Computed values

- SiGe3O8 (P1, #1): vdW-DF3-opt1 (remark: doubtful: it includes the strain energy of another functional's geometry) ΔE_mix vs. I-4 SiO2 and I-4 GeO2 7.892 meV per atom